Computed values

Si₂=N• dangling bond with added H near the polar-face Si3N4/GaN interface, interface 1 between GaN (Ga face, (0001)) and amorphous Si3N4, 5.3 Å into the Si3N4; r2SCAN meta-GGA (remark: one site in one model; a lower structure may be missing; a form with H as a separate proton is probably lower; not checked against measurements); H passivation (binding) energy vs. interstitial H at 1.8 Å depth in amorphous Si3N4, EF − EV = 0 in GaN, positive if bound: -1.80 eV